Q: What does r2SCAN meta-GGA give for neutral Mo$_{V}$ (8-fold site) in V$_6$Mo$_5$Ir (Immm, orthorhombic) (supercell size: 24 atoms)?
A: The average displacement of first-nearest-neighbor atoms away from the defect site is 0.017 angstrom and the largest displacement magnitude among host-lattice atoms is 0.032 angstrom.

Q: What does MACE-MPA-0 (machine-learned potential) give for La$_2$Ru$_2$Ga$_2$C (C2/m, monoclinic)?
A: The G$_{Hill}$ is 28.08 GPa, the VRH-averaged elastic modulus E is 74.82 GPa, the VRH Poisson's ratio is 0.332, the longitudinal sound speed in the polycrystalline material is 3.851 km s⁻¹, the transverse sound velocity v$_t$ of the polycrystalline aggregate is 1.931 km s⁻¹ and the Debye temperature from elastic constants is 238.0 K.